Calculated properties

We ran DFT (r2SCAN) on cubic ScIrPtAl (space group F-43m) and found that its bare Drude plasma energy is 5.84 eV, its energy of the lowest plasmon mode is 17.62 eV, its localised surface plasmon Q factor (−ε1/ε2) for 633 nm light is 0.37, its solar absorptance of an opaque sample is 42 %, its light transmittance τv of a 10 nm layer is 43 % and its interband ε2 averaged over 800–2500 nm is 26.
We ran DFT (r2SCAN) on CaFeRhAs2 (space group I-4m2) and found that its mean local plus induced spin moment per Fe atom is 2.42 Bohr magnetons.
We ran r²SCAN+rVV10 on C2H2N10Rb2 (space group P21/c) and found that its formation energy is -0.10 eV per atom.
We ran r²SCAN+rVV10 on tetragonal La5AuSe8 (space group I-4) and found that its energy separation between the two highest valence bands is 0.86 eV.
When monoclinic La4Sb2N2S (space group C2/m) is calculated with r²SCAN+rVV10, the abs(CQ) for N is 0.629 MHz, the highest pure quadrupole resonance frequency of nitrogen is 0.602 MHz, the Vzz at the S nucleus is -0.99 ×10²¹ V/m², the EFG asymmetry parameter η at the S site is 0.52, the abs(CQ) for S is 1.66 MHz and the highest pure quadrupole resonance frequency of sulfur is 0.868 MHz.
When PtAgZn2 (space group Pmmm) is calculated with DFT (r2SCAN), the average QTAIM charge of Pt is -0.81 e, the average QTAIM charge of Ag is -0.18 e and the average QTAIM charge of Zn is 0.49 e.
We ran DFT (r2SCAN) on La2MgHfO6 (space group R-3) and found that its effective mass of conduction electrons within the a–b plane is 4.8 m_e and its electron effective mass along the c axis is 2.9 m_e.
We ran DFT (r2SCAN) on orthorhombic Ca2Ni3Si2 (space group Pmma) and found that its Re εr at 633 nm wavelength is -4.5 and its absorptive part ε2 of the complex permittivity for 633 nm light is 14.
We ran DFT (r2SCAN) on hexagonal Ca3RhAl3Si2 (space group P-62m) and found that its Vzz at the Ca nucleus is -0.40 ×10²¹ V/m², its EFG asymmetry parameter η at the Ca site is 0.87, its abs(CQ) for Ca is 0.395 MHz, its highest pure quadrupole resonance frequency of calcium is 0.078 MHz, its Vzz at the Rh nucleus is -4.87 ×10²¹ V/m² and its EFG asymmetry parameter η at the Rh site is 0.00.
When trigonal Pa2AsN2 (space group P-3m1) is calculated with DFT (r2SCAN), the interband ε2 averaged over 800–2500 nm is 7.1.
When TlNdSe2 (space group R-3m) is calculated with r²SCAN+rVV10, the effective mass of conduction electrons within the a–b plane is 0.50 m_e and the electron effective mass along the c axis is 4.2 m_e.
When orthorhombic Ba2CdP2 (space group Cmc21) is calculated with r²SCAN+rVV10, the average Bader volume per Ba atom is 28.7 Å^3, the average Bader volume per Cd atom is 22.4 Å^3 and the average Bader volume per P atom is 35.7 Å^3.
We ran DFT (r2SCAN) on LaMg3Ir (space group P21/m) and found that its La-5d N(EF) per eV per La atom is 0.74, its La-4f N(EF) per eV per La atom is 0.089 and its Ir-5d N(EF) per eV per Ir atom is 0.35.
We ran hybrid DFT (HSE06) on monoclinic CuSi2P3 (space group Cc) and found that its calculated lowest direct bandgap is 0.98 eV and its calculated electronic band gap Eg with SOC included is 0.98 eV.
We ran r²SCAN+U on Ca2HfWO6 (space group P21/c) and found that its average QTAIM charge of Ca is 1.60 e, its average QTAIM charge of Hf is 2.66 e, its average QTAIM charge of W is 2.49 e and its average QTAIM charge of O is -1.39 e.
When Rb2MgMnH6 (space group P-3m1) is calculated with DFT (r2SCAN), the E_hull is 8 meV/atom, the cohesive energy of the solid is 2.30 eV per atom and the theoretical density is 2.75 g cm⁻³.
When orthorhombic RbLuCuTe3 (space group Cmcm) is calculated with r²SCAN+rVV10, the Vzz at the Rb nucleus is -1.82 ×10²¹ V/m², the EFG asymmetry parameter η at the Rb site is 0.87, the abs(CQ) for Rb is 5.86 MHz, the highest pure quadrupole resonance frequency of rubidium is 3.28 MHz, the Vzz at the Lu nucleus is -6.52 ×10²¹ V/m² and the EFG asymmetry parameter η at the Lu site is 0.58.
We ran r²SCAN+U on monoclinic Mn3(AsO4)2 (space group P21/c) and found that its valence-band hole effective mass at an angle of 4° to the reciprocal axis c* is 0.96 m_e and its hole eff. mass (4° from a) is 9.6 m_e.
When tetragonal BaZnCm2S5 (space group I4/mcm) is calculated with DFT (r2SCAN), the size of the spin moment μS per curium atom with spin-orbit interaction included is 6.51 Bohr magnetons.
We ran r²SCAN+rVV10 on monoclinic La4SbPTe2 (space group P2/m) and found that its plasma energy is 3.21 eV, its vF,rms is 5.33 ×10⁵ m/s, its ρλ is 26.7 ×10⁻¹⁶ Ω m², its minimum plasma frequency is 3.02 eV, its largest principal value of ωp is 3.31 eV and its ρ × λ (best axis) is 25.4 ×10⁻¹⁶ Ω m².
When orthorhombic RbKTe (space group Pnma) is calculated with r²SCAN+rVV10, the average volume per atom is 42.1 Å^3/atom.
We ran r²SCAN+rVV10 on tetragonal CsHgBr2 (space group I-42m) and found that its Vzz at the Cs nucleus is 4.28 ×10²¹ V/m², its EFG asymmetry parameter η at the Cs site is 0.00, its abs(CQ) for Cs is 0.355 MHz, its highest pure quadrupole resonance frequency of cesium is 0.076 MHz, its Vzz at the Br nucleus is 27.4 ×10²¹ V/m² and its EFG asymmetry parameter η at the Br site is 0.03.
When the 119Sn Mössbauer effect in monoclinic SrPt2Sn2 (space group C2/m) is calculated with DFT (r2SCAN), the isomeric shift of Sn referred to CaSnO3 or SnO2 is 1.81 mm/s, the Sn quadrupole splitting is -1.18 mm/s, the Vzz at the Sn nucleus is 14.2 ×10²¹ V/m² and the EFG asymmetry parameter η at the Sn site is 0.11.
When monoclinic Pt2CuZn6 (space group C2/m) is calculated with DFT (r2SCAN), the reflectance at a wavelength of 450 nm is 57 %, the reflectance at a wavelength of 550 nm is 63 %, the reflectance at a wavelength of 633 nm is 66 % and the reflectance at a wavelength of 650 nm is 67 %.
When tetragonal Ca2Au4GaAl3 (space group P-4m2) is calculated with DFT (r2SCAN), the average QTAIM charge of Ca is 1.45 e, the average QTAIM charge of Au is -2.04 e, the average QTAIM charge of Ga is 0.29 e and the average QTAIM charge of Al is 1.65 e.
When orthorhombic Cu14AuGa (space group Amm2) is calculated with DFT (r2SCAN), the n(Cu 3d) per atom summed over filled states is 9.8, the EF-referenced center of mass of the occupied Cu 3d partial DOS is -3.01 eV, the n(Au 5d) per atom summed over filled states is 9.7, the EF-referenced center of mass of the occupied Au 5d partial DOS is -5.79 eV, the n(Ga 4s) per atom summed over filled states is 1.4 and the EF-referenced center of mass of the occupied Ga 4s partial DOS is -7.39 eV.
When monoclinic Sr2MgSi2O7 (space group P21/c) is calculated with DFT (r2SCAN), the shortest Si–O distance is 1.61 Å, the shortest Mg–O distance is 1.94 Å and the shortest Sr–O distance is 2.45 Å.
We ran r²SCAN+rVV10 on monoclinic La4SbPSe2 (space group P2/m) and found that its reflectance at a wavelength of 450 nm is 28 %, its reflectance at a wavelength of 550 nm is 28 %, its reflectance at a wavelength of 633 nm is 23 % and its reflectance at a wavelength of 650 nm is 21 %.
When monoclinic Li2C2O4 (space group P21/c) is calculated with DFT (r2SCAN), the C46 is 0.4 GPa.
We ran DFT (r2SCAN) on monoclinic Ca3Al2TiO8 (space group P21) and found that its K/μ is 1.82, its longitudinal wave velocity is 8.77 km/s, its transverse acoustic velocity is 4.94 km/s, its average sound speed v_avg is 5.50 km/s, its θ_Debye is 730 K and its κ_min is 2.1 W/m·K.
We ran DFT (r2SCAN) on orthorhombic Sr2TbCu2GaO7 (space group Ima2) and found that its total mag. moment w/o 4f contribution is 0.00 μB per formula unit.
When tetragonal BaRh2GaGe (space group I4mm) is calculated with DFT (r2SCAN), the average QTAIM charge of Ba is 1.29 e, the average QTAIM charge of Rh is -0.65 e, the average QTAIM charge of Ga is 0.09 e and the average QTAIM charge of Ge is -0.09 e.